r²SCAN+rVV10 run on tetragonal La₂Pd₂Cd(101) (P4/mbm), film thickness 5.3 Å (remark: doubtful) finished: N(E) within ~0.2 eV of EF = 0.660 states/eV per atom
r²SCAN run on triclinic Ga₅AlAs₄Sb₂ (P1), Ge-for-Ga substitution (site 3 of 5), substituted fraction x = 1/10 (remark: doubtful) finished: energy of substitution = 1.20 eV